* chalcopyrite CuGaSe2, Tl_Ga, 25% Tl: DFT-LDA calculated energy separation between the highest filled and lowest empty states 0.000 eV
* Al5AsSb4 in Imm2, (100) surface, 6.4 Å film: HSE calculated lowest direct band-gap energy E_dir 0.834 eV
* tetragonal LiCuGa2Se4 in I-42m, tetragonal: GGA-PBEsol elastic modulus C13 43.16 GPa, elastic modulus C33 75.66 GPa, elastic modulus C44 30.08 GPa, Poisson's ratio from the Hill-averaged bulk and shear moduli 0.310
* monoclinic YCuW2O8 in P2/c, monoclinic, Ni_Cu, 1 in 4: r²SCAN+rVV10 total spin moment per cell 1 μ_B, maximum atom-resolved spin moment 1.276 μ_B
* TaRhNi4 in F-43m, neutral Rh vacancy, 24-atom cell: revTPSS near-Fermi-level density of states (DOS, window half-width ≈ 0.4 eV) 1.082 states/eV per atom
* monoclinic CsNiC3N3S3 in P2_1/c, monoclinic: BEEF-vdW maximum atom-resolved spin moment 1.473 μ_B
* monoclinic HfVS2Se2 in Pm, monoclinic, sheet, 2 layers: HISS net spin moment 0.2 μB per atom
* Ti2HfMoC4 in C2/m: OFR2 near-Fermi-level density of states (DOS, window half-width ≈ 0.2 eV) 0.334 states/eV per atom